{"formula": "TiV14W12", "sg": "I4/mmm", "xc": "PBEsol", "density of states within about 0.4 eV of the Fermi level [states/eV per atom]": 1.038}
{"formula": "Rh6LaSi3Sb", "sg": "P-6m2", "xc": "r²SCAN-L", "density of states within about 0.4 eV of the Fermi level [states/eV per atom]": 0.420}
{"formula": "Zr2Ta2WC5", "sg": "C2/m", "case": "neutral Zr vacancy, 30-atom cell", "xc": "HSE12s", "density of states within about 0.4 eV of the Fermi level [states/eV per atom]": 0.240}
{"formula": "Ti3MnC2As2", "sg": "P3m1", "case": "neutral Mn-on-As antisite defect (next to 6 Ti), simulation box of 32 atoms", "xc": "OFR2", "density of states within about 0.4 eV of the Fermi level [states/eV per atom]": 0.488, "spin polarisation near the Fermi level [%]": -7.01, "net spin moment of the cell [μB]": 11.16, "largest spin moment on one atom [μB]": 3.721}
{"formula": "In3AsSb2", "sg": "C2/m", "case": "Sn at the Sb position (next to 5 In and 1 Sb), substitution level 1/8", "xc": "HSE06", "density of states within about 0.4 eV of the Fermi level [states/eV per atom]": 0.304}
{"formula": "ordered Zr0.5Ti0.5MoSi2", "sg": "Pmm2", "case": "neutral Si vacancy (next to 3 Mo, 6 Si, 2 Ti and 1 Zr), simulation box of 32 atoms", "xc": "optPBE-vdW", "density of states within about 0.4 eV of the Fermi level [states/eV per atom]": 0.761}
{"formula": "Cr4BC", "sg": "Fdd2", "xc": "r2SCAN", "density of states within about 0.4 eV of the Fermi level [states/eV per atom]": 0.730, "energy of mixing from Cr2B and Cr2C in the Fddd structure [meV/atom]": -20.73}
{"formula": "D03 triiron aluminide", "experiment": "ordered moment 2.14 μB (for Fe, Fe I site)", "xc": "BEEF-vdW", "density of states within about 0.4 eV of the Fermi level [states/eV per atom]": 0.959, "spin polarisation near the Fermi level [%]": -45.50, "largest spin moment on one atom [μB]": 2.410}
{"formula": "BiTh", "sg": "Imma", "xc": "r2SCAN", "density of states within about 0.4 eV of the Fermi level [states/eV per atom]": 0.927}
{"formula": "ordered Ba0.5Sr0.25Ca0.25", "sg": "F-43m", "xc": "HSEsol", "density of states within about 0.4 eV of the Fermi level [states/eV per atom]": 1.214}
{"formula": "AlGa4Pd", "sg": "I4/mcm", "case": "neutral Pd-on-Ga antisite defect, simulation box of 24 atoms", "xc": "PBEsol", "density of states within about 0.4 eV of the Fermi level [states/eV per atom]": 0.318}
{"formula": "VMo2Se6", "sg": "Cm", "case": "neutral vanadium interstitial, simulation box of 27 atoms", "xc": "LDA", "density of states within about 0.4 eV of the Fermi level [states/eV per atom]": 0.173, "spin polarisation near the Fermi level [%]": 47.24, "net spin moment of the cell [μB]": 2.157, "largest spin moment on one atom [μB]": 2.029}
{"formula": "ordered In0.6Ga0.4Te", "sg": "C2/m", "case": "neutral Te-on-In antisite defect (site 2 of 2), simulation box of 30 atoms", "xc": "LDA", "density of states within about 0.4 eV of the Fermi level [states/eV per atom]": 0.434}
{"formula": "Bi4SeS", "sg": "P-3m1", "case": "Te substituting for Se, 1 in 6", "xc": "optB88-vdW", "density of states within about 0.4 eV of the Fermi level [states/eV per atom]": 0.497}
{"formula": "Ir4Mg8Sr", "sg": "I4/mmm", "case": "neutral Mg-on-Ir antisite defect, simulation box of 52 atoms", "xc": "PBEsol", "density of states within about 0.4 eV of the Fermi level [states/eV per atom]": 0.615}
{"formula": "GdPd2Si2", "sg": "Fmmm", "xc": "HSE06", "density of states within about 0.4 eV of the Fermi level [states/eV per atom]": 0.376, "spin polarisation near the Fermi level [%]": -5.72, "largest spin moment on one atom [μB]": 7.112}